r2SCAN gives orthorhombic thallium indium sulfide (TlInS₂) (I222, orthorhombic) (remark: doubtful: the cell and its end members may not have kept one structure) a mixing enthalpy with respect to I4/mcm TlS and I4/mcm InS of 1.904 meV per atom.